First-principles data

Formula; Symmetry; experiment; Method; Result
cubic Ho1 Ir1; Pm3̄m; -; revTPSS; "D_calc 15.55 g/cm^3; density of states at the Fermi energy 0.41 per eV per atom"
triclinic bismuth nickelate; P1̄; -; r2SCAN+U; "D_calc 8.87 g/cm^3; E_compound − E_competing phases 26 meV per atom"
CeCrSbO6; P-31c; -; r2SCAN+U; "D_calc 6.04 g/cm^3; E_compound − E_competing phases 40 meV per atom"
Na2Zn2Si2O7; Ama2; -; DFT-r2SCAN; "D_calc 3.59 g/cm^3; E_compound − E_competing phases -5 meV per atom; energy of cohesion 5.05 eV atom⁻¹"
Sr2IrSi; R3m; -; DFT-r2SCAN; "D_calc 5.23 g/cm^3; E_compound − E_competing phases 3 meV per atom; density of states at the Fermi energy 0.80 per eV per atom"
orthorhombic Ca1 Cu1 Pt1; Pnma; -; r2SCAN+rVV10; "D_calc 8.93 g/cm^3; E_compound − E_competing phases 107 meV per atom; energy of cohesion 4.72 eV atom⁻¹; density of states at the Fermi energy 0.37 per eV per atom"
tetragonal Cu2 Ge1 Te4 Zn1; I4̄2m; density = 6.067 g/cm³ (stannite, 300 K, X-ray); r2SCAN+rVV10; "D_calc 6.00 g/cm^3; E_compound − E_competing phases 13 meV per atom; energy of cohesion 3.19 eV atom⁻¹"
rhombohedral Ca1 F6 Sn1; R3̄; -; r2SCAN+rVV10; "D_calc 3.80 g/cm^3; E_compound − E_competing phases -71 meV per atom; energy of cohesion 4.69 eV atom⁻¹"
cubic Li1 Pd1 Pt6; Fm3̄m; -; DFT-r2SCAN; "D_calc 18.07 g/cm^3; E_compound − E_competing phases -1 meV per atom; energy of cohesion 5.22 eV atom⁻¹; density of states at the Fermi energy 1.05 per eV per atom"
orthorhombic Ca2 Ga3; Cmcm; -; DFT-r2SCAN; "D_calc 3.96 g/cm^3; E_compound − E_competing phases 17 meV per atom; energy of cohesion 3.10 eV atom⁻¹; density of states at the Fermi energy 0.54 per eV per atom"
triclinic B4 Mg3 Mn5 O16; P1; -; r2SCAN+U; "D_calc 3.88 g/cm^3; E_compound − E_competing phases -7 meV per atom"
TaSi; Cmcm; -; DFT-r2SCAN; "D_calc 11.49 g/cm^3; E_compound − E_competing phases 140 meV per atom; energy of cohesion 6.71 eV atom⁻¹; density of states at the Fermi energy 0.47 per eV per atom"